{"formula": "tetragonal Au5Cu intermetallic", "sg": "P4/mmm", "case": "(110)-oriented surface, 8.1 Å thick film", "xc": "OFR2", "remark": "doubtful: it includes the strain energy of another functional's geometry", "γ_surf [J/m^2]": 1.2}
{"formula": "In3Ga3SeTe5", "sg": "Cm", "case": "Pb substituting for Ga (site 2 of 3), 1 in 9", "xc": "rVV10", "remark": "doubtful", "substitutional energy [eV]": 0.9}
{"formula": "cubic MoAl12 intermetallic", "sg": "Im-3", "case": "Ti on the Al site, doped with 8.33% titanium", "xc": "HSE06", "electronic DOS in a window of about ±0.4 eV centered on the Fermi energy [states/eV per atom]": 0.369}
{"formula": "Ir8Co", "sg": "I4/mmm", "case": "(100) surface, 8.0 Å film", "xc": "PBEsol", "average nearest-neighbor distance [Å]": 2.575, "vertical distance between the film's topmost and bottommost nuclei [Å]": 6.542, "shortest interatomic distance [Å]": 2.540}
{"formula": "Ti2ZnGe3", "case": "(110) film, about 8 Å thick (on the ordered crystal's own axes)", "xc": "r2SCAN", "vacuum work function [eV]": 4.3}
{"formula": "TiAg3Zn12", "sg": "P4/mmm", "xc": "SG4", "electronic DOS in a window of about ±0.4 eV centered on the Fermi energy [states/eV per atom]": 0.295}
{"formula": "cubic TiPdNi4 intermetallic", "sg": "F-43m", "case": "neutral C at an interstitial site, calculated in a cell of 24 atoms", "xc": "PBEsol", "electronic DOS in a window of about ±0.4 eV centered on the Fermi energy [states/eV per atom]": 0.999}
{"formula": "Ta", "sg": "P63/mmc", "case": "(0001) surface, 5.0 Å film", "xc": "PET-OMat-S (machine-learned potential)", "γ_surf [J/m^2]": 3.1, "measured": "Ta (Im-3m): mean surface energy = 2.5 J/m² (at the melting point)"}
{"formula": "Ni3Pb2S2", "sg": "R-3m", "case": "neutral S vacancy, 28-atom cell, from the pure elements", "xc": "HSE06", "remark": "doubtful: it includes the strain energy of another functional's geometry", "energy of formation [eV]": 3.0}
{"formula": "L12 Ni3Ge", "xc": "r2SCAN+rVV10", "electronic DOS in a window of about ±0.4 eV centered on the Fermi energy [states/eV per atom]": 0.655}
{"formula": "GaSF", "case": "Ge on the Ga site in a sheet, 1 in every 12 substituted", "xc": "HISS", "IP [eV]": 7.3}
{"formula": "ScInAl intermetallic", "case": "thin (11-20)-oriented layer, about 14 Å thick, with magnesium in place of the outermost aluminum", "xc": "PBEsol", "average nearest-neighbor distance [Å]": 2.838, "vertical height h between the lowest and highest atoms [Å]": 12.68, "substituent–host NN distance in the slab [Å]": 2.879}
{"formula": "rhombohedral boron monoselenide", "sg": "R-3m", "xc": "r2SCAN+D3(BJ)", "a-axis length [Å]": 3.251, "cell length c [Å]": 21.20, "density [g cm⁻³]": 4.610, "average nearest-neighbor distance [Å]": 1.885, "mean interlayer distance [Å]": 7.067}
{"formula": "monoclinic InGa2TeSe2", "sg": "Cm", "xc": "HSE12s", "computed electronic band gap [eV]": 1.3}
{"formula": "orthorhombic Ag3TaSe2Te2", "sg": "Cmm2", "case": "Br on the Te site, 1 in every 8 substituted", "xc": "r2SCAN", "computed largest eigenvalue gap in the neighborhood of the Fermi level [eV]": 0.947, "computed energy of the lowest unoccupied state relative to the highest occupied state [eV]": 0.500}
{"formula": "CaYIr intermetallic", "case": "thin (110)-oriented layer, about 7 Å thick, with lanthanum in place of the outermost calcium", "xc": "PBEsol", "electronic DOS in a window of about ±0.2 eV centered on the Fermi energy [states/eV per atom]": 1.161}
{"formula": "LuFe4B", "sg": "P6/mmm", "xc": "v2-sregTM", "electronic DOS in a window of about ±0.4 eV centered on the Fermi energy [states/eV per atom]": 0.621, "spin polarization near EF [%]": -30.47, "maximum site-projected spin moment [μ_B]": 2.500}
{"formula": "tetragonal Ti2VFe intermetallic", "sg": "P4/mmm", "case": "(110)-oriented surface, 8.3 Å thick film", "xc": "r2SCAN", "vacuum work function [eV]": 4.2}
{"formula": "TiMoSe4 (titanium molybdenum selenide)", "case": "As on the Se site (next to 1 Mo and 2 Ti) in a sheet, doped with 6.25% arsenic", "xc": "HSEsol", "vacuum work function [eV]": 5.5}
{"formula": "tetragonal Ag4Cu intermetallic", "sg": "P4/nmm", "case": "(101)-oriented surface, 11.3 Å thick film", "xc": "EAM (force field)", "γ_surf [J/m^2]": 1.0}
{"formula": "monoclinic Ag2Ga2STe3", "sg": "C2", "case": "P on the Te site (site 1 of 2), 1 in every 12 substituted", "xc": "LDA", "remark": "doubtful: it includes the strain energy of another functional's geometry", "substitutional energy [eV]": 0.8}
{"formula": "rhombohedral KNaHg2Br6 (potassium sodium mercury bromide)", "sg": "R-3", "case": "neutral Br-site vacancy, calculated in a cell of 40 atoms", "xc": "r2SCAN", "total magnetization of the cell [μ_B]": 1, "maximum site-projected spin moment [μ_B]": 0.394}
{"formula": "SrNb2V2O11", "sg": "Cm", "case": "Sn substituting for V (site 1 of 2), 1 in 4", "xc": "HSE06", "a-axis length [Å]": 9.516, "length of lattice vector b [Å]": 5.631, "cell length c [Å]": 9.553, "average distance from the dopant site to its 4 nearest neighbors [Å]": 1.928, "per-atom volume change ΔV/V0 [%]": 2.043}
{"formula": "Au4Ag3Bi", "sg": "Pmma", "case": "Li substituting for Au (site 1 of 2), 1 in 16", "xc": "HSE12s", "electronic DOS in a window of about ±0.4 eV centered on the Fermi energy [states/eV per atom]": 0.235}
{"formula": "rhombohedral TiV2NiSi2 (titanium vanadium nickel silicide)", "sg": "R-3m", "xc": "LDA", "remark": "doubtful: it includes the strain energy of another functional's geometry", "E_f [eV/atom]": 0.0}
{"formula": "rhombohedral lithium niobite(11-20)", "sg": "R3m", "case": "10.1 Å thick film", "xc": "HISS+SOC", "computed electronic band gap [eV]": 1.2}
{"formula": "hexagonal Sc6AgTe2 (scandium silver telluride)", "sg": "P-62m", "xc": "HSE06", "computed electronic band gap [eV]": 0.0}
{"formula": "hexagonal Nb2BGe", "sg": "P63/mmc", "case": "neutral Ge-site vacancy, calculated in a cell of 32 atoms", "xc": "PBEsol", "remark": "doubtful", "electronic DOS in a window of about ±0.4 eV centered on the Fermi energy [states/eV per atom]": 0.513}
{"formula": "AuGa intermetallic", "case": "thin (10-10)-oriented layer, about 10 Å thick, with silicon in place of the outermost gallium", "xc": "PBEsol", "remark": "doubtful", "electronic DOS in a window of about ±0.2 eV centered on the Fermi energy [states/eV per atom]": 0.347}
{"formula": "monoclinic Er2Zr2O7 (erbium zirconium oxide)", "sg": "C2/m", "xc": "r2SCAN", "maximum site-projected spin moment [μ_B]": 2.916}
{"formula": "orthorhombic Pb2CdS3 (lead cadmium sulfide)", "sg": "Imm2", "case": "(100)-oriented surface, 10.6 Å thick film", "xc": "r2SCAN+rVV10", "computed direct gap Eg,dir [eV]": 0.644}
{"formula": "RhPdZnGa intermetallic", "case": "thin (110)-oriented layer, ~8 Å thick", "xc": "N12-SX", "remark": "doubtful", "electronic DOS in a window of about ±0.2 eV centered on the Fermi energy [states/eV per atom]": 0.334}